Computed values

According to HSE06 on r2SCAN geometries, an In atom (bonded to 5 O; 3.75 Å from the defect) at an O vacancy holding one H (charge +1; as H on metal; the missing O was bonded to 4 In; nearest metals In at 2.0 Å, In at 2.2 Å, In at 2.2 Å, In at 2.3 Å and Ga at 3.3 Å) in amorphous indium gallium zinc oxide with an atomic ratio of In:Ga:Zn = 3:2:1 (remark: such values missed their lab check, which had only other elements; a learned potential made the glass) has a ¹¹⁵In C_Q of 270 MHz.

At the LAK on r2SCAN geometries level, an In atom (neighbours O at 2.12, 2.15, 2.18, 2.21 and 2.22 Å; H at 1.80 Å; nearest metal In at 3.00 Å; 1.8 Å from the defect) at an O vacancy with one H 4.0 Å away (charge -1; as H on metal; the missing O was bonded to 4 In; the metals nearest to the vacant site are In at 1.7 Å, In at 1.9 Å, In at 2.0 Å, Zn at 3.7 Å and Ga at 3.8 Å) in amorphous indium gallium zinc oxide with an atomic ratio of In:Ga:Zn = 4:1:1 (remark: such values missed their lab check, which had only other elements; a learned potential made the glass; metals trap two of the electrons, and in HSE06 such forms are almost never as stable as charge +1) shows a ¹¹⁵In C_Q of -161 MHz and a quadrupolar asymmetry parameter ηQ of 0.22.

According to HSE06 on r2SCAN geometries, an In atom (neighbours O at 2.06, 2.13, 2.27 and 2.30 Å; H at 1.82 Å; nearest metal Zn at 3.29 Å; 1.82 Å from the defect) at an O vacancy holding one H (charge -1; as H on metal; the missing O was bonded to 4 In; nearest metals In at 2.0 Å, In at 2.2 Å, In at 2.3 Å, In at 2.4 Å and Zn at 3.3 Å) in amorphous In-Zn oxide (In:Zn = 5:1) (remark: such values missed their lab check, which had only other elements; a learned potential made the glass; it may ionize in a larger cell; metals trap two of the electrons, and in HSE06 such forms are almost never as stable as charge +1) has a ¹¹⁵In C_Q of -334 MHz and a quadrupolar asymmetry parameter ηQ of 0.28.

At the r2SCAN level, an In atom (bonded to 7 O at 2.09 to 2.35 Å) in amorphous indium gallium oxide with an atomic In:Ga ratio of 3:1 (melt-quench model no. 6, without defects) (remark: such values missed their lab check, which had only other elements; a learned potential made the glass) shows a ¹¹⁵In C_Q of -186 MHz and a quadrupolar asymmetry parameter ηQ of 0.62.

At the r2SCAN level, an In atom (bonded to 6 O; to 5 O without the defect; 3.92 Å from the defect) at an O vacancy with one H 2.3 Å away (charge -1; as H on metal; the missing O was bonded to 1 In, 2 Ga and 1 Zn; the metals nearest to the vacant site are Ga at 1.6 Å, In at 1.7 Å, Ga at 2.5 Å, Zn at 2.6 Å and In at 3.7 Å) in amorphous In-Ga-Zn oxide (In:Ga:Zn = 1:2:1) (remark: such values missed their lab check, which had only other elements; a learned potential made the glass; metals trap two of the electrons, and in HSE06 such forms are almost never as stable as charge +1) shows a ¹¹⁵In C_Q of 300 MHz and a quadrupolar asymmetry parameter ηQ of 0.54.

At the r2SCAN level, an In atom (bonded to 6 O at 2.11 to 2.58 Å) in In2O3 with an amorphous structure (melt-quench model no. 5, without defects) (remark: such values missed their lab check, which had only other elements; a learned potential made the glass) shows a ¹¹⁵In C_Q of 217 MHz and a quadrupolar asymmetry parameter ηQ of 0.51.

At the r2SCAN level, an In atom (bonded to 5 O at 2.07 to 2.26 Å) in amorphous indium gallium zinc oxide with an atomic ratio of In:Ga:Zn = 2:1:3 (melt-quench model no. 7, without defects) (remark: such values missed their lab check, which had only other elements; a learned potential made the glass) shows a ¹¹⁵In C_Q of 174 MHz and a quadrupolar asymmetry parameter ηQ of 0.32.

At the r2SCAN level, an In atom (bonded to 5 O at 2.09 to 2.21 Å) in amorphous indium gallium zinc oxide with an atomic ratio of In:Ga:Zn = 1:3:6 (melt-quench model no. 8, without defects) (remark: such values missed their lab check, which had only other elements; a learned potential made the glass; the sign means little, as η is near 1) shows a ¹¹⁵In C_Q of 194 MHz and a quadrupolar asymmetry parameter ηQ of 0.99.

According to r2SCAN, an In atom (bonded to 5 O; 2.48 Å from the defect) at interstitial H (charge -1; as a hydroxyl; nearest metals In at 2.5 Å, Zn at 2.7 Å, Zn at 2.7 Å, In at 3.6 Å and Ga at 3.6 Å) in a-InGaZnO4 at a low density of 4.75 g/cm³ (remark: such values missed their lab check, which had only other elements; a learned potential made the glass; metals trap two of the electrons, and in HSE06 such forms are almost never as stable as charge +1) has a ¹¹⁵In C_Q of 166 MHz and a quadrupolar asymmetry parameter ηQ of 0.23.

According to HSE06 on r2SCAN geometries, an In atom (neighbours O at 2.06, 2.08, 2.29 and 2.35 Å; H at 1.75 Å; nearest metal Zn at 3.14 Å; 1.75 Å from the defect) at an O vacancy holding one H (charge -1; as H on metal; the missing O was bonded to 4 In; nearest metals In at 2.1 Å, In at 2.1 Å, In at 2.5 Å, In at 2.6 Å and In at 2.8 Å) in amorphous In-Ga-Zn oxide (In:Ga:Zn = 3:1:1) (remark: such values missed their lab check, which had only other elements; a learned potential made the glass; it may ionize in a larger cell; metals trap two of the electrons, and in HSE06 such forms are almost never as stable as charge +1; the sign means little, as η is near 1) has a ¹¹⁵In C_Q of 291 MHz and a quadrupolar asymmetry parameter ηQ of 0.94.

At the LAK on r2SCAN geometries level, an In atom (bonded to 5 O and 1 H; to 6 O without the defect; 2.06 Å from the defect) at an O vacancy holding one H (charge -1; as H on metal; the missing O was bonded to 2 In and 2 Zn; nearest metals Zn at 1.9 Å, In at 2.1 Å, Zn at 2.4 Å, In at 2.5 Å and Zn at 2.9 Å) in amorphous In-Zn oxide (In:Zn = 1:2) (remark: such values missed their lab check, which had only other elements; a learned potential made the glass; it may ionize in a larger cell; metals trap two of the electrons, and in HSE06 such forms are almost never as stable as charge +1; includes a lasting rearrangement of the glass; the sign means little, as η is near 1) shows a ¹¹⁵In C_Q of 151 MHz.

According to LAK on r2SCAN geometries, an In atom (bonded to 5 O; 3.92 Å from the defect) at an O vacancy holding two H (charge +2; as one H on metal and a hydroxyl; the missing O was bonded to 4 In; nearest metals In at 2.1 Å, In at 2.3 Å, In at 2.3 Å, In at 2.6 Å and Ga at 3.5 Å) in amorphous In-Ga-Zn oxide (In:Ga:Zn = 3:1:2) (remark: such values missed their lab check, which had only other elements; a learned potential made the glass) has a ¹¹⁵In C_Q of -190 MHz.

According to LAK on r2SCAN geometries, an In atom (bonded to 5 O and 1 H; to 5 O without the defect; 2.02 Å from the defect) at an O vacancy with one H 2.4 Å away (charge -1; as H on metal; the missing O was bonded to 1 In and 2 Ga; the metals nearest to the vacant site are Ga at 1.3 Å, In at 1.9 Å, Ga at 2.2 Å, Ga at 3.6 Å and In at 3.6 Å) in amorphous indium gallium oxide with an atomic In:Ga ratio of 1:1 (remark: such values missed their lab check, which had only other elements; a learned potential made the glass; metals trap two of the electrons, and in HSE06 such forms are almost never as stable as charge +1) has a ¹¹⁵In C_Q of 266 MHz.

According to r2SCAN, an In atom (bonded to 6 O at 2.13 to 2.34 Å) in amorphous In-Ga oxide (In:Ga = 2:1) (defect-free, quenched sample 5) (remark: such values missed their lab check, which had only other elements; a learned potential made the glass) has a ¹¹⁵In C_Q of 143 MHz and a quadrupolar asymmetry parameter ηQ of 0.33.

At the HSE06 on r2SCAN geometries level, an In atom (bonded to 5 O at 2.07 to 2.29 Å) in amorphous In-Ga oxide (In:Ga = 1:5) (defect-free, quenched sample 6) (remark: such values missed their lab check, which had only other elements; a learned potential made the glass) shows a ¹¹⁵In C_Q of -301 MHz.

At the r2SCAN level, an In atom (bonded to 6 O at 2.09 to 2.44 Å) in amorphous indium zinc oxide with an atomic In:Zn ratio of 1:5 (melt-quench model no. 6, without defects) (remark: such values missed their lab check, which had only other elements; a learned potential made the glass) shows a ¹¹⁵In C_Q of 156 MHz and a quadrupolar asymmetry parameter ηQ of 0.84.

According to HSE06 on r2SCAN geometries, an In atom (bonded to 6 O at 2.13 to 2.35 Å) (the lower in coupling of 2 such) in amorphous In-Zn oxide (In:Zn = 2:1) (defect-free, quenched sample 3) (remark: such values missed their lab check, which had only other elements; a learned potential made the glass) has a ¹¹⁵In C_Q of -190 MHz.

According to LAK on r2SCAN geometries, an In atom (with a share of the trapped electrons; neighbours O at 2.13, 2.17, 2.19 and 2.45 Å; nearest metal Zn at 2.73 Å; 1.84 Å from the defect) at an O vacancy (charge 0; the missing O was bonded to 2 In and 2 Zn; nearest metals Zn at 1.7 Å, In at 1.8 Å, In at 2.1 Å, Zn at 2.3 Å and Zn at 3.0 Å) in amorphous indium zinc oxide with an atomic In:Zn ratio of 1:1 (remark: such values missed their lab check, which had only other elements; a learned potential made the glass) has a ¹¹⁵In C_Q of -282 MHz and a quadrupolar asymmetry parameter ηQ of 0.30.

According to LAK on r2SCAN geometries, an In atom (bonded to 6 O; 3.97 Å from the defect) at an O vacancy with one H 3.4 Å away (charge -1; as H on metal; the missing O was bonded to 2 In, 1 Ga and 1 Zn; the metals nearest to the vacant site are In at 1.5 Å, In at 1.8 Å, In at 2.6 Å, In at 2.8 Å and Ga at 3.4 Å) in amorphous indium gallium zinc oxide with an atomic ratio of In:Ga:Zn = 2:3:1 (remark: such values missed their lab check, which had only other elements; a learned potential made the glass; metals trap two of the electrons, and in HSE06 such forms are almost never as stable as charge +1) has a ¹¹⁵In C_Q of 234 MHz.

According to HSE06 on r2SCAN geometries, an In atom (neighbours O at 2.10, 2.12, 2.20 and 2.22 Å; H at 1.83 Å; nearest metal In at 3.04 Å; 1.83 Å from the defect) at an O vacancy with one H 2.5 Å away (charge -1; as H on metal; the missing O was bonded to 3 In and 1 Zn; the metals nearest to the vacant site are In at 1.6 Å, In at 1.8 Å, Zn at 2.7 Å, In at 2.7 Å and In at 3.3 Å) in amorphous In-Ga-Zn oxide (In:Ga:Zn = 5:1:3) (remark: such values missed their lab check, which had only other elements; a learned potential made the glass; metals trap two of the electrons, and in HSE06 such forms are almost never as stable as charge +1) has a ¹¹⁵In C_Q of 283 MHz and a quadrupolar asymmetry parameter ηQ of 0.62.

At the HSE06 on r2SCAN geometries level, an In atom (bonded to 6 O at 2.12 to 2.27 Å) in amorphous indium gallium zinc oxide with an atomic ratio of In:Ga:Zn = 10:1:1 (melt-quench model no. 6, without defects) (remark: such values missed their lab check, which had only other elements; a learned potential made the glass) shows a ¹¹⁵In C_Q of 192 MHz.

According to LAK on r2SCAN geometries, an In atom (bonded to 5 O; 4.00 Å from the defect) at an O vacancy with one H 2.5 Å away (charge -1; as H on metal; the missing O was bonded to 3 In; the metals nearest to the vacant site are In at 1.9 Å, In at 2.2 Å, In at 2.4 Å, In at 2.5 Å and Ga at 3.6 Å) in amorphous indium gallium zinc oxide with an atomic ratio of In:Ga:Zn = 5:1:6 (remark: such values missed their lab check, which had only other elements; a learned potential made the glass; it may ionize in a larger cell; metals trap two of the electrons, and in HSE06 such forms are almost never as stable as charge +1; includes a lasting rearrangement of the glass) has a ¹¹⁵In C_Q of -173 MHz.

According to LAK on r2SCAN geometries, an In atom (bonded to 7 O; 3.02 Å from the defect) at interstitial H (charge -1; as a hydroxyl; nearest metals Ga at 2.3 Å, Ga at 2.5 Å, In at 2.5 Å, Ga at 2.9 Å and In at 3.0 Å) in amorphous indium gallium oxide with an atomic In:Ga ratio of 1:2 (remark: such values missed their lab check, which had only other elements; a learned potential made the glass; metals trap two of the electrons, and in HSE06 such forms are almost never as stable as charge +1; includes a lasting rearrangement of the glass) has a ¹¹⁵In C_Q of 243 MHz.

According to HSE06 on r2SCAN geometries, an In atom (bonded to 6 O; 3.72 Å from the defect) at an O vacancy holding one H (charge -1; as H on metal; the missing O was bonded to 1 In and 3 Zn; nearest metals Zn at 1.7 Å, In at 1.8 Å, Zn at 2.2 Å, Zn at 2.5 Å and Zn at 3.5 Å) in amorphous indium gallium zinc oxide with an atomic ratio of In:Ga:Zn = 1:1:2 (remark: such values missed their lab check, which had only other elements; a learned potential made the glass; it may ionize in a larger cell; metals trap two of the electrons, and in HSE06 such forms are almost never as stable as charge +1) has a ¹¹⁵In C_Q of -343 MHz.